Relaxed structures from a DFT study of an adlayer of CH2CHCH2 on Al-terminated Ni2Al3(10-11)

They can include metastable forms and reference structures, such as a clean host or a free molecule. Learned potentials proposed many of the starting structures, and made any amorphous part.

A slab (Al60C3H5Ni30), relaxed in rev-vdW-DF2 with the first 50 atoms held:
98
Lattice="11.7163 0 0 -5.5533 10.3166 0 0 0 27.5" pbc="T T F"
Al 5.361 1.13 6
Al 1.908 3.193 6
Al -1.546 5.256 6
Al 6.716 7.32 6
Al 3.262 9.383 6
Al 2.685 0.572 6.108
Al 8.154 1.882 6.054
Al -0.769 2.635 6.108
Al 4.7 3.946 6.054
Al 7.493 4.698 6.108
Al 1.246 6.009 6.054
Al 4.039 6.762 6.108
Al -2.208 8.072 6.054
Al 0.585 8.825 6.108
Al 6.055 10.136 6.054
Ni 9.837 0.777 7.418
Ni 6.383 2.841 7.418
Ni 2.929 4.904 7.418
Ni -0.524 6.967 7.418
Ni -3.978 9.031 7.418
Ni 7.162 0.221 7.528
Ni 3.708 2.284 7.528
Ni 0.254 4.348 7.528
Ni -3.2 6.411 7.528
Ni 5.063 8.474 7.528
Al 2.598 0.427 8.839
Al -0.856 2.49 8.839
Al 7.407 4.553 8.839
Al 3.953 6.617 8.839
Al 0.499 8.68 8.839
Al 5.391 1.179 8.892
Al 8.184 1.932 8.946
Al 1.937 3.243 8.892
Al 4.73 3.995 8.946
Al -1.517 5.306 8.892
Al 1.276 6.059 8.946
Al 6.746 7.369 8.892
Al -2.178 8.122 8.946
Al 3.292 9.433 8.892
Al 6.085 10.185 8.946
Ni 7.074 0.074 10.257
Ni 3.62 2.138 10.257
Ni 0.166 4.201 10.257
Ni -3.287 6.264 10.257
Ni 4.975 8.328 10.257
Ni 0.945 1.582 10.366
Ni 9.207 3.645 10.366
Ni 5.753 5.708 10.366
Ni 2.299 7.771 10.366
Ni -1.155 9.835 10.366
Al 8.089 1.812 11.649
Al 4.637 3.892 11.642
Al -2.225 7.991 11.642
Al 6.024 10.045 11.649
Al 2.625 0.438 11.711
Al -0.83 2.534 11.717
Al 7.404 4.582 11.711
Al 1.184 5.904 11.69
Al 3.333 9.501 11.69
Al 5.397 1.245 11.76
Al 1.973 3.279 11.751
Al -1.502 5.355 11.751
Al 3.996 6.68 11.783
Al 6.8 7.406 11.76
Al 0.534 8.748 11.783
Ni 2.193 7.594 13.125
Ni 9.899 0.88 13.226
Ni 0.838 1.392 13.197
Ni 9.091 3.461 13.197
Ni 2.949 4.992 13.233
Ni -0.457 7.026 13.234
Ni 6.433 2.943 13.259
Ni 5.607 5.531 13.274
Ni -3.912 9.123 13.259
Ni -1.241 9.623 13.274
Al 3.25 9.363 14.31
Al 2.763 0.695 14.439
Al 5.435 1.064 14.444
Al 8.011 1.619 14.433
Al 1.824 3.238 14.427
Al 4.48 3.616 14.383
Al 7.564 4.825 14.439
Al -1.468 5.204 14.427
Al 6.623 7.353 14.443
Al -2.393 7.723 14.383
Al 5.891 9.885 14.434
Al -0.752 2.664 14.49
Al 1.172 5.885 14.69
Al 3.927 6.715 14.723
Al 0.598 8.704 14.723
C 1.624 6.642 16.547
C 3.158 6.679 16.616
C 0.933 8.012 16.616
H 3.544 5.749 17.07
H -0.067 7.914 17.075
H 3.53 7.518 17.233
H 1.499 8.736 17.23
H 1.215 5.958 17.312

A slab (Al60C3H5Ni30), relaxed in rev-vdW-DF2 with the first 50 atoms held:
98
Lattice="11.7163 0 0 -5.5533 10.3166 0 0 0 27.5" pbc="T T F"
Al 5.361 1.13 6
Al 1.908 3.193 6
Al -1.546 5.256 6
Al 6.716 7.32 6
Al 3.262 9.383 6
Al 2.685 0.572 6.108
Al 8.154 1.882 6.054
Al -0.769 2.635 6.108
Al 4.7 3.946 6.054
Al 7.493 4.698 6.108
Al 1.246 6.009 6.054
Al 4.039 6.762 6.108
Al -2.208 8.072 6.054
Al 0.585 8.825 6.108
Al 6.055 10.136 6.054
Ni 9.837 0.777 7.418
Ni 6.383 2.841 7.418
Ni 2.929 4.904 7.418
Ni -0.524 6.967 7.418
Ni -3.978 9.031 7.418
Ni 7.162 0.221 7.528
Ni 3.708 2.284 7.528
Ni 0.254 4.348 7.528
Ni -3.2 6.411 7.528
Ni 5.063 8.474 7.528
Al 2.598 0.427 8.839
Al -0.856 2.49 8.839
Al 7.407 4.553 8.839
Al 3.953 6.617 8.839
Al 0.499 8.68 8.839
Al 5.391 1.179 8.892
Al 8.184 1.932 8.946
Al 1.937 3.243 8.892
Al 4.73 3.995 8.946
Al -1.517 5.306 8.892
Al 1.276 6.059 8.946
Al 6.746 7.369 8.892
Al -2.178 8.122 8.946
Al 3.292 9.433 8.892
Al 6.085 10.185 8.946
Ni 7.074 0.074 10.257
Ni 3.62 2.138 10.257
Ni 0.166 4.201 10.257
Ni -3.287 6.264 10.257
Ni 4.975 8.328 10.257
Ni 0.945 1.582 10.366
Ni 9.207 3.645 10.366
Ni 5.753 5.708 10.366
Ni 2.299 7.771 10.366
Ni -1.155 9.835 10.366
Al 4.648 3.862 11.64
Al 1.189 5.935 11.638
Al -2.251 7.985 11.628
Al 5.986 10.053 11.647
Al 2.625 0.451 11.708
Al 5.421 1.257 11.694
Al 8.11 1.77 11.703
Al -0.853 2.501 11.704
Al 7.417 4.565 11.697
Al 3.966 6.646 11.715
Al 1.959 3.287 11.752
Al -1.5 5.339 11.773
Al 6.774 7.413 11.756
Al 0.531 8.739 11.767
Al 3.31 9.457 11.843
Ni 0.869 1.415 13.143
Ni 9.1 3.471 13.205
Ni 2.986 4.956 13.244
Ni 5.641 5.535 13.17
Ni 2.178 7.603 13.209
Ni -3.941 9.12 13.245
Ni -1.269 9.623 13.197
Ni 9.864 0.87 13.273
Ni 6.463 2.927 13.253
Ni -0.488 7.033 13.255
Al 5.369 1.113 14.328
Al 1.942 3.143 14.45
Al 4.586 3.686 14.422
Al 7.532 4.822 14.445
Al 1.106 5.734 14.404
Al 6.594 7.373 14.448
Al -2.426 7.757 14.391
Al 5.941 9.986 14.433
Al 2.73 0.603 14.467
Al -0.711 2.666 14.451
Al -1.534 5.218 14.473
Al 4.02 6.748 14.472
Al 0.52 8.756 14.627
Al 8.077 1.789 14.673
Al 3.362 9.315 14.653
C 8.061 1.022 16.544
C 1.149 9.142 16.507
C 2.536 9.803 16.471
H 1.23 8.129 16.947
H 9.005 1.39 16.986
H 0.425 9.702 17.127
H 7.238 1.399 17.18
H 3.175 9.393 17.273

A slab (Al60C3H5Ni30), relaxed in rev-vdW-DF2 with the first 50 atoms held:
98
Lattice="11.7163 0 0 -5.5533 10.3166 0 0 0 27.5" pbc="T T F"
Al 5.361 1.13 6
Al 1.908 3.193 6
Al -1.546 5.256 6
Al 6.716 7.32 6
Al 3.262 9.383 6
Al 2.685 0.572 6.108
Al 8.154 1.882 6.054
Al -0.769 2.635 6.108
Al 4.7 3.946 6.054
Al 7.493 4.698 6.108
Al 1.246 6.009 6.054
Al 4.039 6.762 6.108
Al -2.208 8.072 6.054
Al 0.585 8.825 6.108
Al 6.055 10.136 6.054
Ni 9.837 0.777 7.418
Ni 6.383 2.841 7.418
Ni 2.929 4.904 7.418
Ni -0.524 6.967 7.418
Ni -3.978 9.031 7.418
Ni 7.162 0.221 7.528
Ni 3.708 2.284 7.528
Ni 0.254 4.348 7.528
Ni -3.2 6.411 7.528
Ni 5.063 8.474 7.528
Al 2.598 0.427 8.839
Al -0.856 2.49 8.839
Al 7.407 4.553 8.839
Al 3.953 6.617 8.839
Al 0.499 8.68 8.839
Al 5.391 1.179 8.892
Al 8.184 1.932 8.946
Al 1.937 3.243 8.892
Al 4.73 3.995 8.946
Al -1.517 5.306 8.892
Al 1.276 6.059 8.946
Al 6.746 7.369 8.892
Al -2.178 8.122 8.946
Al 3.292 9.433 8.892
Al 6.085 10.185 8.946
Ni 7.074 0.074 10.257
Ni 3.62 2.138 10.257
Ni 0.166 4.201 10.257
Ni -3.287 6.264 10.257
Ni 4.975 8.328 10.257
Ni 0.945 1.582 10.366
Ni 9.207 3.645 10.366
Ni 5.753 5.708 10.366
Ni 2.299 7.771 10.366
Ni -1.155 9.835 10.366
Al 8.123 1.797 11.642
Al 4.648 3.858 11.647
Al 1.192 5.933 11.632
Al -2.263 8.004 11.637
Al 5.435 1.223 11.748
Al -0.838 2.503 11.716
Al 1.953 3.297 11.742
Al 7.418 4.57 11.702
Al 3.976 6.658 11.728
Al 6.783 7.413 11.745
Al 0.506 8.706 11.715
Al 5.999 10.037 11.694
Al 2.625 0.465 11.755
Al -1.497 5.348 11.775
Al 3.312 9.482 11.755
Ni 0.862 1.383 13.223
Ni 9.095 3.464 13.202
Ni 2.983 4.987 13.241
Ni 5.633 5.515 13.196
Ni 2.183 7.58 13.189
Ni -1.27 9.644 13.224
Ni 9.913 0.845 13.285
Ni 6.452 2.927 13.26
Ni -0.482 7.054 13.272
Ni -3.972 9.134 13.281
Al 5.339 1.128 14.423
Al 7.995 1.568 14.403
Al -0.71 2.715 14.446
Al 1.942 3.154 14.408
Al 4.546 3.672 14.438
Al 7.541 4.816 14.441
Al 1.079 5.71 14.396
Al 6.607 7.357 14.408
Al -2.434 7.754 14.369
Al 3.323 9.318 14.434
Al -1.549 5.232 14.485
Al 4.034 6.771 14.517
Al 0.651 8.914 14.457
Al 2.7 0.52 14.646
Al 5.957 10.015 14.681
C 2.522 0.229 16.796
C 6.201 10.099 16.846
C 1.173 0.61 16.964
H -2.784 9.489 16.956
H 0.984 1.688 17.051
H 6.327 9.036 17.078
H 10.803 0.204 17.185
H 3.277 0.927 17.171

A slab (Al60C3H5Ni30), relaxed in rev-vdW-DF2 with the first 50 atoms held:
98
Lattice="11.7163 0 0 -5.5533 10.3166 0 0 0 27.5" pbc="T T F"
Al 5.361 1.13 6
Al 1.908 3.193 6
Al -1.546 5.256 6
Al 6.716 7.32 6
Al 3.262 9.383 6
Al 2.685 0.572 6.108
Al 8.154 1.882 6.054
Al -0.769 2.635 6.108
Al 4.7 3.946 6.054
Al 7.493 4.698 6.108
Al 1.246 6.009 6.054
Al 4.039 6.762 6.108
Al -2.208 8.072 6.054
Al 0.585 8.825 6.108
Al 6.055 10.136 6.054
Ni 9.837 0.777 7.418
Ni 6.383 2.841 7.418
Ni 2.929 4.904 7.418
Ni -0.524 6.967 7.418
Ni -3.978 9.031 7.418
Ni 7.162 0.221 7.528
Ni 3.708 2.284 7.528
Ni 0.254 4.348 7.528
Ni -3.2 6.411 7.528
Ni 5.063 8.474 7.528
Al 2.598 0.427 8.839
Al -0.856 2.49 8.839
Al 7.407 4.553 8.839
Al 3.953 6.617 8.839
Al 0.499 8.68 8.839
Al 5.391 1.179 8.892
Al 8.184 1.932 8.946
Al 1.937 3.243 8.892
Al 4.73 3.995 8.946
Al -1.517 5.306 8.892
Al 1.276 6.059 8.946
Al 6.746 7.369 8.892
Al -2.178 8.122 8.946
Al 3.292 9.433 8.892
Al 6.085 10.185 8.946
Ni 7.074 0.074 10.257
Ni 3.62 2.138 10.257
Ni 0.166 4.201 10.257
Ni -3.287 6.264 10.257
Ni 4.975 8.328 10.257
Ni 0.945 1.582 10.366
Ni 9.207 3.645 10.366
Ni 5.753 5.708 10.366
Ni 2.299 7.771 10.366
Ni -1.155 9.835 10.366
Al 8.121 1.797 11.637
Al 4.641 3.865 11.644
Al 1.209 5.915 11.64
Al -2.265 7.998 11.632
Al 2.596 0.421 11.677
Al 7.419 4.563 11.699
Al 3.978 6.65 11.744
Al 0.511 8.693 11.685
Al 3.303 9.485 11.745
Al 5.985 10.027 11.711
Al 5.418 1.22 11.775
Al -0.837 2.547 11.763
Al 1.958 3.261 11.84
Al -1.502 5.364 11.758
Al 6.784 7.402 11.756
Ni 0.84 1.436 13.133
Ni 9.924 0.826 13.241
Ni 9.081 3.456 13.213
Ni 5.652 5.526 13.183
Ni -0.481 7.093 13.228
Ni 2.199 7.58 13.192
Ni -1.249 9.639 13.184
Ni 6.456 2.923 13.261
Ni 2.966 4.958 13.296
Ni -3.963 9.123 13.27
Al 2.729 0.643 14.365
Al 8.002 1.526 14.38
Al 4.554 3.669 14.408
Al 7.559 4.842 14.432
Al -1.497 5.215 14.439
Al 1.059 5.744 14.39
Al 6.553 7.415 14.432
Al -2.434 7.747 14.375
Al 0.702 8.946 14.413
Al 3.455 9.28 14.4
Al 5.335 1.128 14.476
Al 4.015 6.697 14.544
Al -0.864 2.58 14.651
Al 1.883 3.148 14.693
Al 6.102 10.158 14.786
C -0.167 2.172 16.544
C 1.189 2.891 16.608
C -0.068 0.641 16.653
H 1.072 3.903 17.03
H 10.751 0.235 17.15
H 1.916 2.353 17.245
H 0.802 0.326 17.259
H -0.866 2.578 17.298

A slab (Al60C6H10Ni30), relaxed in rev-vdW-DF2 with the first 50 atoms held:
106
Lattice="11.7163 0 0 -5.5533 10.3166 0 0 0 27.5" pbc="T T F"
Al 5.361 1.13 6
Al 1.908 3.193 6
Al -1.546 5.256 6
Al 6.716 7.32 6
Al 3.262 9.383 6
Al 2.685 0.572 6.108
Al 8.154 1.882 6.054
Al -0.769 2.635 6.108
Al 4.7 3.946 6.054
Al 7.493 4.698 6.108
Al 1.246 6.009 6.054
Al 4.039 6.762 6.108
Al -2.208 8.072 6.054
Al 0.585 8.825 6.108
Al 6.055 10.136 6.054
Ni 9.837 0.777 7.418
Ni 6.383 2.841 7.418
Ni 2.929 4.904 7.418
Ni -0.524 6.967 7.418
Ni -3.978 9.031 7.418
Ni 7.162 0.221 7.528
Ni 3.708 2.284 7.528
Ni 0.254 4.348 7.528
Ni -3.2 6.411 7.528
Ni 5.063 8.474 7.528
Al 2.598 0.427 8.839
Al -0.856 2.49 8.839
Al 7.407 4.553 8.839
Al 3.953 6.617 8.839
Al 0.499 8.68 8.839
Al 5.391 1.179 8.892
Al 8.184 1.932 8.946
Al 1.937 3.243 8.892
Al 4.73 3.995 8.946
Al -1.517 5.306 8.892
Al 1.276 6.059 8.946
Al 6.746 7.369 8.892
Al -2.178 8.122 8.946
Al 3.292 9.433 8.892
Al 6.085 10.185 8.946
Ni 7.074 0.074 10.257
Ni 3.62 2.138 10.257
Ni 0.166 4.201 10.257
Ni -3.287 6.264 10.257
Ni 4.975 8.328 10.257
Ni 0.945 1.582 10.366
Ni 9.207 3.645 10.366
Ni 5.753 5.708 10.366
Ni 2.299 7.771 10.366
Ni -1.155 9.835 10.366
Al 8.124 1.831 11.644
Al 1.217 5.941 11.647
Al -2.254 8.014 11.647
Al 5.461 1.214 11.739
Al 1.965 3.323 11.683
Al 4.657 3.836 11.696
Al -1.478 5.371 11.75
Al 6.803 7.432 11.683
Al 0.512 8.703 11.712
Al 3.29 9.511 11.739
Al 5.979 10.046 11.696
Al 2.655 0.508 11.78
Al -0.83 2.573 11.791
Al 7.468 4.616 11.791
Al 3.997 6.706 11.78
Ni 0.845 1.411 13.112
Ni 5.65 5.54 13.112
Ni 9.9 0.867 13.225
Ni 6.433 2.939 13.225
Ni 3.016 4.99 13.2
Ni -0.459 7.077 13.247
Ni -3.944 9.148 13.2
Ni -1.287 9.651 13.25
Ni 9.09 3.449 13.312
Ni 2.2 7.567 13.25
Al 2.046 3.112 14.278
Al 6.58 7.404 14.278
Al 5.194 1.23 14.376
Al 7.928 1.504 14.365
Al -1.554 5.244 14.426
Al 1.083 5.662 14.389
Al -2.435 7.766 14.389
Al 0.695 9.009 14.416
Al 3.429 9.284 14.376
Al 2.58 0.496 14.734
Al -0.715 2.572 14.695
Al 4.646 3.836 14.696
Al 7.412 4.716 14.695
Al 4.023 6.633 14.734
Al 5.984 10.036 14.696
C 0.281 0.498 16.543
C 5.113 4.61 16.543
C 1.811 0.473 16.629
C -0.362 1.891 16.591
C 6.645 4.704 16.591
C 4.366 5.946 16.629
H 10.357 1.837 17.064
H 7.069 3.799 17.063
H 3.369 5.802 17.081
H -3.397 9.843 17.081
H 2.217 1.296 17.245
H 0.235 2.607 17.183
H 6.992 5.569 17.184
H 4.899 6.693 17.245
H 4.743 3.905 17.309
H 5.998 10.155 17.309

A slab (Al60C6H10Ni30), relaxed in rev-vdW-DF2 with the first 50 atoms held:
106
Lattice="11.7163 0 0 -5.5533 10.3166 0 0 0 27.5" pbc="T T F"
Al 5.361 1.13 6
Al 1.908 3.193 6
Al -1.546 5.256 6
Al 6.716 7.32 6
Al 3.262 9.383 6
Al 2.685 0.572 6.108
Al 8.154 1.882 6.054
Al -0.769 2.635 6.108
Al 4.7 3.946 6.054
Al 7.493 4.698 6.108
Al 1.246 6.009 6.054
Al 4.039 6.762 6.108
Al -2.208 8.072 6.054
Al 0.585 8.825 6.108
Al 6.055 10.136 6.054
Ni 9.837 0.777 7.418
Ni 6.383 2.841 7.418
Ni 2.929 4.904 7.418
Ni -0.524 6.967 7.418
Ni -3.978 9.031 7.418
Ni 7.162 0.221 7.528
Ni 3.708 2.284 7.528
Ni 0.254 4.348 7.528
Ni -3.2 6.411 7.528
Ni 5.063 8.474 7.528
Al 2.598 0.427 8.839
Al -0.856 2.49 8.839
Al 7.407 4.553 8.839
Al 3.953 6.617 8.839
Al 0.499 8.68 8.839
Al 5.391 1.179 8.892
Al 8.184 1.932 8.946
Al 1.937 3.243 8.892
Al 4.73 3.995 8.946
Al -1.517 5.306 8.892
Al 1.276 6.059 8.946
Al 6.746 7.369 8.892
Al -2.178 8.122 8.946
Al 3.292 9.433 8.892
Al 6.085 10.185 8.946
Ni 7.074 0.074 10.257
Ni 3.62 2.138 10.257
Ni 0.166 4.201 10.257
Ni -3.287 6.264 10.257
Ni 4.975 8.328 10.257
Ni 0.945 1.582 10.366
Ni 9.207 3.645 10.366
Ni 5.753 5.708 10.366
Ni 2.299 7.771 10.366
Ni -1.155 9.835 10.366
Al 8.108 1.83 11.645
Al 1.222 5.935 11.635
Al -2.244 7.998 11.645
Al 5.449 1.218 11.731
Al -0.852 2.51 11.716
Al 1.944 3.309 11.726
Al 4.64 3.837 11.693
Al 6.803 7.442 11.67
Al 0.521 8.698 11.715
Al 3.297 9.512 11.74
Al 5.987 10.052 11.697
Al 2.636 0.485 11.757
Al 7.452 4.62 11.778
Al -1.467 5.341 11.771
Al 3.99 6.695 11.781
Ni 5.64 5.532 13.116
Ni 0.854 1.383 13.223
Ni 6.428 2.939 13.224
Ni 3.006 4.972 13.215
Ni -3.952 9.155 13.243
Ni -1.268 9.641 13.218
Ni 9.906 0.875 13.278
Ni 9.066 3.475 13.27
Ni -0.46 7.061 13.259
Ni 2.199 7.555 13.254
Al 6.592 7.376 14.258
Al 5.252 1.207 14.37
Al 7.935 1.527 14.375
Al -0.672 2.771 14.422
Al 2.067 3.104 14.356
Al 1.064 5.631 14.364
Al -2.427 7.775 14.382
Al 0.683 8.976 14.429
Al 3.396 9.279 14.383
Al -1.615 5.277 14.463
Al 2.688 0.489 14.67
Al 4.646 3.821 14.702
Al 7.392 4.713 14.697
Al 4.02 6.626 14.732
Al 5.954 10.001 14.672
C 5.105 4.596 16.547
C 6.64 4.677 16.596
C 4.376 5.947 16.627
C 2.495 0.174 16.803
C 6.178 10.034 16.857
C 1.14 0.551 16.96
H 0.944 1.63 17.025
H -2.812 9.437 16.985
H 7.055 3.761 17.055
H 3.38 5.819 17.088
H 6.307 8.97 17.078
H 10.771 0.132 17.177
H 3.24 0.878 17.186
H 6.996 5.529 17.205
H 4.922 6.682 17.248
H 4.729 3.909 17.328

A slab (Al60C6H10Ni30), relaxed in rev-vdW-DF2 with the first 50 atoms held:
106
Lattice="11.7163 0 0 -5.5533 10.3166 0 0 0 27.5" pbc="T T F"
Al 5.361 1.13 6
Al 1.908 3.193 6
Al -1.546 5.256 6
Al 6.716 7.32 6
Al 3.262 9.383 6
Al 2.685 0.572 6.108
Al 8.154 1.882 6.054
Al -0.769 2.635 6.108
Al 4.7 3.946 6.054
Al 7.493 4.698 6.108
Al 1.246 6.009 6.054
Al 4.039 6.762 6.108
Al -2.208 8.072 6.054
Al 0.585 8.825 6.108
Al 6.055 10.136 6.054
Ni 9.837 0.777 7.418
Ni 6.383 2.841 7.418
Ni 2.929 4.904 7.418
Ni -0.524 6.967 7.418
Ni -3.978 9.031 7.418
Ni 7.162 0.221 7.528
Ni 3.708 2.284 7.528
Ni 0.254 4.348 7.528
Ni -3.2 6.411 7.528
Ni 5.063 8.474 7.528
Al 2.598 0.427 8.839
Al -0.856 2.49 8.839
Al 7.407 4.553 8.839
Al 3.953 6.617 8.839
Al 0.499 8.68 8.839
Al 5.391 1.179 8.892
Al 8.184 1.932 8.946
Al 1.937 3.243 8.892
Al 4.73 3.995 8.946
Al -1.517 5.306 8.892
Al 1.276 6.059 8.946
Al 6.746 7.369 8.892
Al -2.178 8.122 8.946
Al 3.292 9.433 8.892
Al 6.085 10.185 8.946
Ni 7.074 0.074 10.257
Ni 3.62 2.138 10.257
Ni 0.166 4.201 10.257
Ni -3.287 6.264 10.257
Ni 4.975 8.328 10.257
Ni 0.945 1.582 10.366
Ni 9.207 3.645 10.366
Ni 5.753 5.708 10.366
Ni 2.299 7.771 10.366
Ni -1.155 9.835 10.366
Al 8.132 1.815 11.639
Al 1.202 5.937 11.649
Al -2.273 8.015 11.646
Al 5.462 1.225 11.727
Al 1.973 3.322 11.682
Al 4.663 3.846 11.696
Al -1.489 5.377 11.737
Al 3.982 6.652 11.717
Al 6.775 7.421 11.727
Al 0.497 8.709 11.702
Al 5.985 10.039 11.689
Al 2.646 0.499 11.78
Al -0.821 2.565 11.787
Al 7.451 4.591 11.763
Al 3.303 9.482 11.759
Ni 0.841 1.403 13.118
Ni 9.895 0.847 13.232
Ni 3.021 5.001 13.25
Ni 5.671 5.513 13.212
Ni -0.454 7.073 13.245
Ni 2.179 7.597 13.188
Ni -3.953 9.127 13.212
Ni 6.416 2.954 13.272
Ni 9.116 3.434 13.275
Ni -1.306 9.647 13.261
Al 2.006 3.119 14.281
Al 5.171 1.225 14.354
Al 7.927 1.528 14.355
Al -1.482 5.207 14.399
Al 1.111 5.71 14.417
Al 6.678 7.352 14.372
Al -2.413 7.745 14.394
Al 0.656 8.991 14.419
Al 3.324 9.346 14.439
Al 4.074 6.826 14.46
Al 7.534 4.695 14.628
Al 2.554 0.492 14.736
Al -0.725 2.535 14.707
Al 4.606 3.835 14.684
Al 5.966 9.996 14.676
C 0.245 0.438 16.536
C 1.779 0.442 16.626
C -0.414 1.826 16.598
C 7.343 4.415 16.779
C 4.866 3.934 16.855
C 5.989 4.777 16.946
H 7.609 3.365 16.951
H 5.783 5.855 17.009
H 10.296 1.748 17.05
H 5.009 2.875 17.097
H 8.086 5.131 17.145
H -3.415 9.814 17.073
H 0.163 2.534 17.222
H 3.909 4.345 17.193
H 2.16 1.265 17.259
H 5.975 10.087 17.304

A slab (Al60C6H10Ni30), relaxed in rev-vdW-DF2 with the first 50 atoms held:
106
Lattice="11.7163 0 0 -5.5533 10.3166 0 0 0 27.5" pbc="T T F"
Al 5.361 1.13 6
Al 1.908 3.193 6
Al -1.546 5.256 6
Al 6.716 7.32 6
Al 3.262 9.383 6
Al 2.685 0.572 6.108
Al 8.154 1.882 6.054
Al -0.769 2.635 6.108
Al 4.7 3.946 6.054
Al 7.493 4.698 6.108
Al 1.246 6.009 6.054
Al 4.039 6.762 6.108
Al -2.208 8.072 6.054
Al 0.585 8.825 6.108
Al 6.055 10.136 6.054
Ni 9.837 0.777 7.418
Ni 6.383 2.841 7.418
Ni 2.929 4.904 7.418
Ni -0.524 6.967 7.418
Ni -3.978 9.031 7.418
Ni 7.162 0.221 7.528
Ni 3.708 2.284 7.528
Ni 0.254 4.348 7.528
Ni -3.2 6.411 7.528
Ni 5.063 8.474 7.528
Al 2.598 0.427 8.839
Al -0.856 2.49 8.839
Al 7.407 4.553 8.839
Al 3.953 6.617 8.839
Al 0.499 8.68 8.839
Al 5.391 1.179 8.892
Al 8.184 1.932 8.946
Al 1.937 3.243 8.892
Al 4.73 3.995 8.946
Al -1.517 5.306 8.892
Al 1.276 6.059 8.946
Al 6.746 7.369 8.892
Al -2.178 8.122 8.946
Al 3.292 9.433 8.892
Al 6.085 10.185 8.946
Ni 7.074 0.074 10.257
Ni 3.62 2.138 10.257
Ni 0.166 4.201 10.257
Ni -3.287 6.264 10.257
Ni 4.975 8.328 10.257
Ni 0.945 1.582 10.366
Ni 9.207 3.645 10.366
Ni 5.753 5.708 10.366
Ni 2.299 7.771 10.366
Ni -1.155 9.835 10.366
Al 8.128 1.808 11.632
Al 4.676 3.857 11.629
Al 1.167 5.941 11.648
Al 1.987 3.308 11.684
Al 3.994 6.668 11.717
Al 6.797 7.44 11.686
Al -2.263 7.989 11.704
Al 0.488 8.701 11.701
Al 3.306 9.489 11.738
Al 5.996 10.03 11.689
Al 2.629 0.475 11.76
Al 5.433 1.208 11.764
Al -0.82 2.559 11.776
Al 7.454 4.609 11.768
Al -1.512 5.352 11.842
Ni 0.83 1.415 13.106
Ni 2.215 7.612 13.142
Ni 9.914 0.822 13.213
Ni 6.431 2.916 13.233
Ni 9.116 3.459 13.234
Ni 2.977 5.017 13.201
Ni 5.646 5.502 13.192
Ni -3.929 9.123 13.234
Ni -0.498 7.084 13.255
Ni -1.291 9.687 13.255
Al 1.74 3.276 14.294
Al 6.625 7.382 14.308
Al 7.998 1.551 14.36
Al 4.469 3.644 14.39
Al 1.13 5.866 14.433
Al 0.663 8.915 14.423
Al 3.386 9.312 14.405
Al 5.313 1.141 14.454
Al 4.05 6.751 14.499
Al 7.436 4.633 14.599
Al -1.402 5.156 14.625
Al -2.311 7.971 14.64
Al 2.58 0.631 14.681
Al -0.821 2.478 14.709
Al 6.029 10.022 14.693
C -2.243 5.649 16.441
C 0.291 0.489 16.546
C 8.077 5.009 16.469
C -2.288 7.182 16.498
C 1.82 0.597 16.588
C -0.465 1.82 16.618
H 8.14 3.987 16.891
H -1.335 7.572 16.907
H 10.254 1.674 17.069
H 7.365 5.572 17.101
H -3.297 10.019 17.065
H 2.163 1.474 17.168
H 0.061 2.577 17.229
H -3.097 7.55 17.157
H -1.619 5.247 17.261
H 6.088 10.101 17.315
